DFT results

| Formula | Space group | Case | Theory | Result |
|---|---|---|---|---|
| magnesium boronitride | P4/mmm, tetragonal | under uniaxial strain of -2.4% in the [001] direction | GGA-PBEsol | strain energy 5.024 meV per atom; uniaxial normal stress (compression negative) -6.193 GPa |
| CdSb2 | I4_122, tetragonal | under biaxial strain of -1.5% in the (110) plane | r²SCAN | strain energy 3.743 meV per atom; avg. in-plane stress (+ = tension) -1.285 GPa |
| L21 AlFeCo2 | - | under biaxial strain of -2% in the (001) plane | EAM (force field) | strain energy 5.039 meV per atom; avg. in-plane stress (+ = tension) -3.183 GPa |
| ordered Sr0.2Ca0.8O | C2/m, monoclinic | under biaxial strain of +1.6% in the (001) plane | MACE-MPA-0 (machine-learned potential) | strain energy 4.960 meV per atom; avg. in-plane stress (+ = tension) 3.226 GPa |
| ordered CuIn0.5Al0.5S2 | I-42m, tetragonal | under uniaxial strain of -1.5% in the [001] direction | r²SCAN | strain energy 0.770 meV per atom; uniaxial normal stress (compression negative) -0.824 GPa |
| Cd2MgSe3 | Cmc2_1, orthorhombic | under biaxial strain of -2% in the (001) plane | r²SCAN | strain energy 5.911 meV per atom; avg. in-plane stress (+ = tension) -1.720 GPa |
| AgBiOTe | P4/nmm | +2.25% shear strain between [001] and [110] | AM05 | strain energy 1.084 meV per atom; stress in shear 0.754 GPa |
| TlGaSSe | C2/m | -3% uniaxial strain along [100] | r²SCAN+rVV10 | strain energy 2.998 meV per atom; uniaxial normal stress (compression negative) -1.194 GPa |